Simulation summary

- Cl/Cu(110) at a coverage of 1.4 atoms/nm², recoil ejection of Cl from the surface, Cl knocked outward at 0° to the surface normal, no atom higher, 2 Cl-Cu bonds to the substrate, 0.72 nm² supercell at 0 K: RPBE on r2SCAN geometries (remark: the same calculation in r2SCAN missed its lab check on differences between elements' cohesive energies) frozen-atom removal energy (to take neutral Cl far away with every atom frozen) 3.20 eV
- F-modified (100) Si (2×1 reconstruction, starting termination of one H per dimer atom, 5.1 F-for-H substitutions per nm²), recoil ejection of SiF from the surface, outward momentum normal to the surface imparted to the entire SiF moiety, attached via 3 Si–Si bonds with its Si lying 1.52 Å beneath the topmost atom, 1.18 nm² simulation cell, 0 K: r2SCAN+rVV10 on r2SCAN geometries (remark: the same calculation in r2SCAN missed its lab check on differences between elements' cohesive energies) frozen-atom removal energy (to take neutral SiF far away with every atom frozen) 6.50 eV
- amorphous SiO2 with 4.1 Si-CH3 per nm², recoil ejection of O from the surface, primary knock-on atom O, 1.86 Å deeper than the outermost atom, 2 O–Si bonds to the slab, directed along the normal toward vacuum, 1.45 nm² cell, 0 K: r2SCAN+rVV10 on r2SCAN geometries (remark: not checked against measurements; a learned potential made the glass) frozen-atom removal energy (to take neutral O far away with every atom frozen) 9.15 eV
- HF-modified H:Si₀.₅Ge₀.₅(100)-(2×1) (0.8 added HF/nm², originally one H per dimer atom), recoil ejection of H from the surface, momentum imparted along the outward normal to the topmost atom, H, held to the surface by 1 H-Ge bond, 1.22 nm² surface cell at 0 K: PBEsol on r2SCAN geometries (remark: not checked against measurements) frozen-atom removal energy (to take neutral H far away with every atom frozen) 3.17 eV